Calculated properties

When holes in LaPdScTe3 (P21/m) is calculated with r²SCAN + SOC (remark: The undoped crystal's own electrons and holes change the coefficient by 10 μV/K or more up to 10²⁰ per cm³ at 300 K, up to 10²⁰ at 600 K and up to 10²⁰ at 900 K, and the second set's often at heavier doping and lower temperature too. Those values, of which some even have their sign reversed, hang on the overlap, and on giving electrons and holes the same relaxation time. r2SCAN can close a real gap. HSE06 gives these bands no gap), the highest power factor over relaxation time (300 K) is 1.5 ×10¹⁰ W/(m K² s), the highest power factor over relaxation time (600 K) is 2.2 ×10¹⁰ W/(m K² s) and the highest power factor over relaxation time (900 K) is 2.7 ×10¹⁰ W/(m K² s). When n-type conduction in Sm2O2Se (P-3m1) is calculated with hybrid DFT (HSE06), the highest power factor over relaxation time (300 K) is 6.3 ×10¹⁰ W/(m K² s), the highest power factor over relaxation time (600 K) is 18 ×10¹⁰ W/(m K² s) and the highest power factor over relaxation time (900 K) is 34 ×10¹⁰ W/(m K² s). When holes in MgSr2Sb2 (Cmc2_1) is calculated with r²SCAN + SOC (remark: The undoped crystal's own electrons and holes change the coefficient by 10 μV/K or more up to 10¹⁸ per cm³ at 900 K, and the second set's often at heavier doping and lower temperature too. Those values hang on the gap, and on giving electrons and holes the same relaxation time. r2SCAN usually makes a gap too narrow. HSE06 gives these bands a gap of 1.17 eV), the highest power factor over relaxation time (300 K) is 5.2 ×10¹⁰ W/(m K² s), the highest power factor over relaxation time (600 K) is 14 ×10¹⁰ W/(m K² s) and the highest power factor over relaxation time (900 K) is 22 ×10¹⁰ W/(m K² s). We ran HSE06 + SOC on electrons in 4H-SnSe2 (P63mc) and found that its highest power factor over relaxation time (300 K) is 7.9 ×10¹⁰ W/(m K² s), its highest power factor over relaxation time (600 K) is 22 ×10¹⁰ W/(m K² s) and its highest power factor over relaxation time (900 K) is 42 ×10¹⁰ W/(m K² s). When holes in Al4As2O9 (Pbam) is calculated with HSE06 + SOC, the highest power factor over relaxation time (300 K) is 17 ×10¹⁰ W/(m K² s), the highest power factor over relaxation time (600 K) is 32 ×10¹⁰ W/(m K² s) and the highest power factor over relaxation time (900 K) is 37 ×10¹⁰ W/(m K² s). We ran r²SCAN + SOC on holes in Zr2TiNi4Sb4 (I-42m) (remark: The undoped crystal's own electrons and holes change the coefficient by 10 μV/K or more up to 10¹⁸ per cm³ at 600 K and up to 10¹⁹ at 900 K, and the second set's often at heavier doping and lower temperature too. Those values, of which some even have their sign reversed, hang on the gap, and on giving electrons and holes the same relaxation time. HSE06 gives these bands a gap of 0.69 eV) and found that its highest power factor over relaxation time (300 K) is 11 ×10¹⁰ W/(m K² s), its highest power factor over relaxation time (600 K) is 30 ×10¹⁰ W/(m K² s) and its highest power factor over relaxation time (900 K) is 44 ×10¹⁰ W/(m K² s). We ran HSE06 + SOC on n-type conduction in Bi2CaO4 (C2/m) and found that its highest power factor over relaxation time (300 K) is 3.6 ×10¹⁰ W/(m K² s), its highest power factor over relaxation time (600 K) is 10 ×10¹⁰ W/(m K² s) and its highest power factor over relaxation time (900 K) is 18 ×10¹⁰ W/(m K² s). We ran HSE06 + SOC on holes in BiB2O4F (P32) and found that its highest power factor over relaxation time (300 K) is 19 ×10¹⁰ W/(m K² s), its highest power factor over relaxation time (600 K) is 27 ×10¹⁰ W/(m K² s) and its highest power factor over relaxation time (900 K) is 28 ×10¹⁰ W/(m K² s). When n-type conduction in IrYGe2 (Immm) is calculated with r²SCAN + SOC (remark: The undoped crystal's own electrons and holes change the coefficient by 10 μV/K or more up to 10²⁰ per cm³ at 300 K, up to 10²¹ at 600 K and up to 10²¹ at 900 K, and the second set's often at heavier doping and lower temperature too. Those values hang on the overlap, and on giving electrons and holes the same relaxation time. HSE06 gives these bands no gap), the highest power factor over relaxation time (300 K) is 0.49 ×10¹⁰ W/(m K² s), the highest power factor over relaxation time (600 K) is 1.7 ×10¹⁰ W/(m K² s) and the highest power factor over relaxation time (900 K) is 2.2 ×10¹⁰ W/(m K² s). We ran HSE06 + SOC on holes in Ca5GeSe6 (C2/m) and found that its highest power factor over relaxation time (300 K) is 11 ×10¹⁰ W/(m K² s), its highest power factor over relaxation time (600 K) is 20 ×10¹⁰ W/(m K² s) and its highest power factor over relaxation time (900 K) is 23 ×10¹⁰ W/(m K² s). We ran HSE06 + SOC on holes in Sn4SrTe5 (Immm) and found that its highest power factor over relaxation time (300 K) is 14 ×10¹⁰ W/(m K² s), its highest power factor over relaxation time (600 K) is 40 ×10¹⁰ W/(m K² s) and its highest power factor over relaxation time (900 K) is 64 ×10¹⁰ W/(m K² s). We ran HSE06 + SOC on holes in Nb3BiO9 (P2_1/m) and found that its highest power factor over relaxation time (300 K) is 12 ×10¹⁰ W/(m K² s), its highest power factor over relaxation time (600 K) is 20 ×10¹⁰ W/(m K² s) and its highest power factor over relaxation time (900 K) is 24 ×10¹⁰ W/(m K² s). When holes in KBN2H6 (P2_1) is calculated with r²SCAN + SOC (remark: The holes are so heavy that they may hop rather than move in bands, which the calculation assumes), the highest power factor over relaxation time (300 K) is 15 ×10¹⁰ W/(m K² s), the highest power factor over relaxation time (600 K) is 22 ×10¹⁰ W/(m K² s) and the highest power factor over relaxation time (900 K) is 24 ×10¹⁰ W/(m K² s). We ran HSE06 + SOC on holes in Ga7Pt3 (Im-3m) and found that its highest power factor over relaxation time (300 K) is 0.0055 ×10¹⁰ W/(m K² s). When holes in ZnTaO3 (P-1) is calculated with r²SCAN + SOC, the highest power factor over relaxation time (300 K) is 11 ×10¹⁰ W/(m K² s), the highest power factor over relaxation time (600 K) is 24 ×10¹⁰ W/(m K² s) and the highest power factor over relaxation time (900 K) is 39 ×10¹⁰ W/(m K² s). We ran r²SCAN + SOC on electrons in Li5AlS4 (P21/m) and found that its highest power factor over relaxation time (300 K) is 7.6 ×10¹⁰ W/(m K² s), its highest power factor over relaxation time (600 K) is 22 ×10¹⁰ W/(m K² s) and its highest power factor over relaxation time (900 K) is 38 ×10¹⁰ W/(m K² s).